First-principles data

## rhombohedral BeK4P2 [R-3m, #166]
HSE06 hybrid DFT results
formation energy: -0.43 eV atom⁻¹

## triclinic CsPbO4C [P1, #1]
r2SCAN meta-GGA results
formation energy: -1.50 eV atom⁻¹

## tetragonal SnGe2O6 [P42/mnm, #136]
r2SCAN meta-GGA results
formation energy: -1.80 eV atom⁻¹

## Hf2Sn3O10 [C2/m]
r2SCAN meta-GGA results
formation energy: -2.51 eV atom⁻¹

## triclinic FeCuRbF6 [P1, #1]
r2SCAN+U results
formation energy: -2.50 eV atom⁻¹

## cubic In3Th [Pm-3m, #221]
r2SCAN meta-GGA results
formation energy: -0.46 eV atom⁻¹

## tetragonal GaMg2CuS4 [I-42m, #121]
r2SCANh results
formation energy: -1.20 eV atom⁻¹

## monoclinic CoICl [Cc, #9]
r2SCAN+U results
formation energy: -0.66 eV atom⁻¹

## triclinic MoScMn2O6 [P1, #1]
r2SCAN+U results
formation energy: -2.49 eV atom⁻¹

## orthorhombic Na2MnSO4F2 [Cmcm, #63]
r2SCAN meta-GGA results
formation energy: -2.22 eV atom⁻¹

## trigonal lithium strontium vanadate [P31c, #159]
r2SCAN meta-GGA results
formation energy: -2.89 eV atom⁻¹

## trigonal MnNi2O6 [P-31m, #162]
r2SCAN+rVV10 results
formation energy: -1.26 eV atom⁻¹